Simulation summary

When the recoil ejection of MoBr from the surface of clean Mo(110) + 3.6 Br/nm² (MoBr incl. shared ligands, outward surface-normal recoil of 9.744 eV (one trajectory), 10 Mo-Mo and 2 Br-Mo surface bonds, Mo 2.07 Å below the top atom, 0.84 nm² cell, 0 K) is calculated with r2SCAN molecular dynamics, the potential energy gained by the system at time 16.39 fs is 1.08 eV, the potential energy gained by the system at time 34.19 fs is 2.74 eV, the potential energy gained by the system at time 53.6 fs is 4.09 eV, the potential energy gained by the system at time 75.13 fs is 5.05 eV, the potential energy gained by the system at time 99.18 fs is 5.93 eV and the potential energy gained by the system at time 130.12 fs is 6.86 eV.
We ran harmonic transition-state theory on optB88-vdW//rev-vdW-DF2 on the reaction HfCp2N* → HfCp2* + N* on Hf/N-terminated HfN(100) (remark: the same calculation in rev-vdW-DF2 missed its lab check on barriers; an adsorbate's ring lies on the surface, and has nearly left its metal; the barrier may be far too high, as the path may not begin at the reactant's lowest pose) and found that its lg(k_fwd/s⁻¹) at 200 °C is -17.2, its lg(k_fwd/s⁻¹) at 300 °C is -12.0 and its lg(k_fwd/s⁻¹) at 400 °C is -8.4.
When a Ga atom (with a share of the trapped electrons; neighbours O at 1.84, 1.95 and 2.05 Å; nearest metal Ga at 2.63 Å; 1.49 Å from the defect) at an O vacancy (charge 0; the missing O was bonded to 3 Ga; nearest metals Ga at 1.5 Å, Ga at 1.5 Å, Ga at 2.4 Å, Ga at 3.0 Å and Ga at 3.0 Å) in In-Ga-O in the amorphous phase (In:Ga at. ratio 1:2) is calculated with HSE06 on r2SCAN geometries (remark: such values missed their lab check; a learned potential made the glass), the ⁷¹Ga quadrupolar coupling constant C_Q is -33.9 MHz and the quadrupolar asymmetry parameter η_Q is 0.43.
When the etch step *OH + *OH → *O + H2O(g) (H2O forming from OH and a neighbouring OH; once the site has reacted with 2 HF) on IrO2(110) at zero adsorbate coverage (1.20 nm² surface cell) is calculated with rev-vdW-DF2//r2SCAN+rVV10 (remark: not checked against measurements; its electronic state is in doubt; other bonds change too; the initial surface may have a lower form), the reaction energy to the adsorbed products, before desorption is 1.13 eV.
We ran transition-state theory on r2SCAN+rVV10 with PBEsol's prefactor on a single Zr adatom at an A step (with a square microfacet) of Rh(111) (remark: this method missed its lab check on barriers; the slab's magnetism may be an artefact) and found that its hopping rate per path for step descent at 25 °C is 0.037 s⁻¹, its hopping rate per path for step descent at 100 °C is 21 s⁻¹, its hopping rate per path for step descent at 250 °C is 29000 s⁻¹ and its hopping rate per path for step descent at 400 °C is 1.6e+06 s⁻¹.
We ran RPBE//r2SCAN+rVV10 on α-quartz SiO2(0001), F coverage 9.7 nm⁻², following replacement of 2.8 O nm⁻² with 2 F per replaced O (1.44 nm² surface cell) and found that its modification-induced vacuum level shift, measured against the potential deep inside the slab is 0.04 eV.
We ran r2SCAN on an O atom (bonded to 2 In, 1 Ga and 1 Zn; 2.76 Å from the defect) at an O vacancy holding two H (charge 0; as two H on metals; the missing O was bonded to 2 In and 1 Zn; nearest metals Zn at 2.0 Å, In at 2.1 Å, Zn at 2.9 Å, In at 3.1 Å and Zn at 3.4 Å) in amorphous indium gallium zinc oxide with an atomic ratio of In:Ga:Zn = 2:1:2 (remark: such values missed their lab check; a learned potential made the glass; includes a lasting rearrangement of the glass) and found that its ¹⁷O quadrupole coupling constant (C_Q) is -2.38 MHz and its quadrupolar asymmetry parameter η_Q is 0.06.
When Sb-doped 2H-WS2 (P63/mmc, 6.25% of S sites substituted, 2.3×10²¹ cm⁻³) (layered bulk crystal, periodic neutral dopants, pristine r2SCAN+rVV10 cell, no SOC) is calculated with LAK on r2SCAN+rVV10 geometries (remark: not checked against measurements; its carriers are neither clearly free nor bound), the E_c(0.25 of K→H) − E_CBM in the undoped host is 0.162 eV.
We ran r2SCAN+rVV10 on a Cl atom (in AlCl2; bonded to Al, and to Ga of the surface) of reacted AlCl3 (split into AlCl2 (on Ga and O) and Cl (on Ga)) on bare (010) face of beta-Ga2O3 (surface coverage 0.73 nm⁻²) (remark: the surface is metastable, as it has a lower form; other products may be lower) and found that its interatomic distance between bonded Cl and Al atoms is 2.20 angstrom, its chlorine–gallium bond distance to the surface is 2.37 angstrom and its Δz above the uppermost heavy atom of the adsorbate-free surface is 1.8 angstrom.
We ran r2SCAN+rVV10 on asymmetric-dimer Si0.5Ge0.5(100)-p(2×2) dosed from the pristine state to 13.1 adsorbed H per nm² (1.23 nm² surface cell) (remark: a rebuilt layer, which a real surface needn't reach; from a provisional projection; one random arrangement of the alloy) and found that its ICOHP before modification, averaged over the intact back bonds between Ge and lifted surface Si bound to 3 added H is -5.03 eV and its post-modification average ICOHP of the intact back-bonds to Ge from a raised surface Si coordinated to 3 added H is -5.43 eV.
We ran PBEsol on isolated Ni_ad on Ag(111) (biaxial tension, ε = 3%) (remark: the same calculation in r2SCAN+rVV10 missed its lab check on metal adatoms) and found that its E_b of the adatom relative to the free atom (negative = bound) is -3.073 eV.
When Ni substituting for Al at the Σ5 (310)[001] symmetric tilt grain boundary in L12 Al3Sc (substituting for Al 1.8 Å from the boundary plane, one solute atom per 1.06 nm²) is calculated with r2SCAN (remark: not checked against measurements), the impurity segregation energy with respect to a substitutional lattice site in bulk Al3Sc (negative if bound) is -0.33 eV.